Simulation summary

formula, symmetry, system, theory, remark, result, lab value
Nb2ZrHf3N6, "P-6m2, No. 187", -, PBEsol+DMFT, -, largest lasting moment of a d shell in the paramagnet 0.000 μB; largest instantaneous moment of a d shell 1.576 μB; mass enhancement of the quasiparticles 1.018, -
CaO, "P6_3/mmc, No. 194", -, r2SCAN, -, density 2.816 g/cm³; mean distance to the nearest neighbour 2.307 Å; lattice constant a 3.996 Å; lattice constant c 4.782 Å; shortest distance from Ca to another atom 2.307 Å, CaO (Fm-3m): density = 3.32 g/cm³ (theoretical density)
TiZr3N, "Pm-3m, No. 221", -, WC, -, volume 17.8 Å³ per atom, -
CuNa2CsS2, "I4/mmm, No. 139", -, DD-RSH-CAM, -, computed band gap 4.51 eV, -
AgGeSb, "F-43m, No. 216", -, PBEsol, -, formation energy 0.15 eV per atom, -
Zn3S2Se, "P3m1, No. 156", biaxially strained by +3% in the (0001) plane, PBEsol, -, lattice constant a 3.970 Å; lattice constant c 9.273 Å; density 4.451 g/cm³; mean distance to the nearest neighbour 2.355 Å; shortest distance from Se to its first shell of neighbours 2.437 Å; longest distance from Se to its first shell of neighbours 2.445 Å, -
SnPbInI7, Cm, -, rev-vdW-DF2, -, formation energy -0.89 eV per atom, -
HfHgCl6, "R-3, No. 148", -, SevenNet-0+D3(BJ) (machine-learned potential), -, formation energy -1.52 eV per atom, -
Rb2Cs2IBr3, "Cm, No. 8", -, DD-PBE0, -, computed band gap 6.53 eV, -
Cd2Zn3S2Te3, R3m, -, N12, -, volume 26.8 Å³ per atom, -
AuFr2Cl5, "P4/mmm, No. 123", lattice parameters set to Fr2CuCl5 values, r2SCAN, without LO-TO splitting, highest zone-center phonon frequency 280 cm⁻¹, -
In4AlPBi4, "I-4m2, No. 119", -, PBEsol, -, lowest optical phonon at the zone centre (negative if imaginary) 20.57 cm⁻¹, -
Mn3CuN, P-4m2, -, MS1, -, computed band gap 0.00 eV, -
BiYS3, "P2_1/m, No. 11", -, PBEsol, -, mean electron effective mass 0.56 electron masses, -
CdZnBe2Se4, "Pc, No. 7", -, SevenNet-0 (machine-learned potential), -, volume 21.6 Å³ per atom, -
orthorhombic SnS, "Pnma, No. 62", -2.25% uniaxial strain parallel to [010], PBEsol, -, computed smallest direct gap 0.664 eV, "unstrained SnS (orthorhombic, Pnma): smallest direct gap = 1.3 eV (bulk)"